Simulation summary

MgAu2CrF7 in Imma, orthorhombic was studied in PBE+U, where its formation energy per atom equals -2.33 eV/atom.
Within PBE, CaFCl in P4/nmm, tetragonal is found to have a formation energy per atom of -3.17 eV/atom.
Within PBE, Hf2VCN2 in Immm, orthorhombic (remark: doubtful) is found to have a formation energy per atom of -1.26 eV/atom.
Within SevenNet-0 (machine-learned potential), GeTiSe4 in Cmmm, orthorhombic is found to have a formation energy per atom of -0.52 eV/atom.
Sr3Zr2O7 in I4/mmm was studied in PBEsol, where its formation energy per atom equals -3.24 eV/atom.
AgAlW2O8 in C2/c, monoclinic was studied in PBE (remark: doubtful: it includes the strain energy of another functional's geometry), where its formation energy per atom equals -2.06 eV/atom.
Within PBEsol, In2GaAlO6 in Cm, monoclinic is found to have a formation energy per atom of -1.97 eV/atom.
Hg2ClI in I4mm, tetragonal was studied in SevenNet-0 (machine-learned potential), where its formation energy per atom equals -0.49 eV/atom.
NiRu3Si8 in Pm-3m was studied in LAK, where its formation energy per atom equals -0.19 eV/atom.
Within PBEsol, Hf4NbC5 in I4/mmm, tetragonal is found to have a formation energy per atom of -0.96 eV/atom.
Within LDA, V2NbCN2 in Pm (remark: doubtful: it includes the strain energy of another functional's geometry) is found to have a formation energy per atom of -0.97 eV/atom.
TiNb5N6 in Cmmm, orthorhombic was studied in PBE, where its formation energy per atom equals -1.12 eV/atom.